[PBEsol] orthorhombic NiSi in Pnma, No. 62, randomly distributed substitutional Ir on Ni sites, defect-to-lattice-site ratio 3.1:100, corresponding to 6% of the nickel positions: typical distance from Ir to the nearest Ir = 4.14 Å, typical distance from Ir to the nearest Ni = 2.69 Å, typical distance from Ir to the nearest Si = 2.34 Å, typical distance from Ni to the nearest Ni = 2.66 Å, typical distance from Ni to the nearest Si = 2.27 Å, typical distance from Si to the nearest Si = 2.64 Å